r2SCAN+SOC predicts that Na substituting for Ti in B11 TiAg (space group P4/nmm) (1 in 16) has an electronic DOS in a window of about ±0.4 eV centered on the Fermi energy of 0.571 states/eV per atom.